formula & space group & system & experiment & functional & remark & E$_{vac}$ − E$_{CBM}$ [eV] \\
\hline
SnO & - & two-dimensional structure & - & PBE+D3 & - & 2.41 \\
orthorhombic LaLuO$_3$ & - & (100) surface, 11.8 Å film & - & DFT (PBE) & - & 2.04 \\
Ga$_2$AlAs$_3$ & P3m1, trigonal & (11$\bar{2}$0) surface, 10.0 Å film & - & DFT (PBEsol) & - & 4.41 \\
hexagonal-diamond Ge & P63/mmc & (10-10) surface, 10.4 Å film, hydrogen-capped & - & DFT (PBE) & - & 3.37 \\
Mg$_3$ZnO$_4$ & R$\bar{3}$m, rhombohedral & (11$\bar{2}$0) surface, 4.5 Å film & - & HSEsol & - & 3.05 \\
LaYO$_3$ & - & (010)-oriented slab, about 8 Å thick (on the ordered crystal's own axes), with Lu for the outermost La & - & DFT (PBEsol) & - & 1.98 \\
zinc-blende BP & F-43m & (110) surface, 14.4 Å film & - & DFT (r2SCAN) & - & 5.09 \\
alpha-Ga2O3 & R-3c & (0001) surface, 4.5 Å film & Ga2O3 (C2/m): electron affinity 4 eV (approximate) & PBE+D3(BJ) & - & 3.92 \\
W$_2$Se$_3$Te & P2$_1$/m, monoclinic & two-dimensional structure, 1 layer & - & optB86b-vdW & doubtful & 3.88 \\
PbSe & Cmcm, orthorhombic & two-dimensional structure, 3 layers & PbSe (Fm-3m): electron affinity 4.2 eV & WC & - & 3.55 \\
ZrSiO4 & I41/amd & (110) surface, 4.7 Å film & - & RPBE & - & 3.76 \\
MoSSe & - & $\mathrm{Cl_{Se}}$ center in a sheet, 12.5% Cl & - & DFT (r2SCAN) & - & 4.27 \\
wolframite InTaO$_4$ & - & (010) surface, 17.4 Å film & - & HSE06@PBE & - & 3.41 \\
RbScO2 & R-3m & (11-20) surface, 6.4 Å film & - & DFT-LDA & - & 1.36 \\
CrPSe$_4$ & C2/m, monoclinic & two-dimensional structure, 2 layers & - & hybrid DFT (HSE06) & - & 4.93 \\
zinc-blende CdO & - & (110) surface, 14.2 Å film & - & DFT (r2SCAN) & - & 5.37 \\